First-principles data

Substitutional fluorine on the oxygen site (F(O)) (site 4 of 8) in NbV2TiO8 in #6 (substituted fraction x = 1/16) was studied in WC, where its average DOS within approximately ±0.4 eV of the Fermi level equals 0.368 states/eV per atom, its spin polarisation in the vicinity of the Fermi level equals 56.30 %, its net spin magnetisation per cell equals 6.758 μ_B and its largest atomic spin magnetic moment equals 1.669 μ_B. Within DFT-r2SCAN, SnCuAuAg(0 0 1) in #11 (10.4 Å slab) is found to have an electron work function of 4.61 eV.